First-principles data

Task: estimate the PET-OMat-S (machine-learned potential) result for ZrNb3WN5 (Imm2) (remark: without LO-TO splitting).
Answer: highest optical phonon frequency at Γ 598 cm⁻¹